Calculated properties

formula; system; theory; local spin population from Voronoi analysis [electrons]
c-Si; As at an interstitial site, charge 0, spin 1/2, about Cs symmetry, nucleus: Si with 4 Si at 2.31 to 2.38 Å, 2.83 Å from the atom with the most spin, mean of 2 alike; r2SCAN on HSE06 geometries; 0.026